Computed values

Task: estimate the TASK result for interstitial O near the interface of SiO2 on Si0.5Ge0.5(001) strained to Si (Si0.5Ge0.5 side of interface 2, 0.8 Å in, coordinated by 2 Si when charged 0 and by 2 Si when charged -2) (remark: one site in one model; one charge is only metastable; its rebonding leaves an atom further out short of a bond; its depth differs with its charge; the same calculation in HSE06 missed its lab check).
Answer: (-1/-2) charge transition level above the VBM of Si0.5Ge0.5 0.74 eV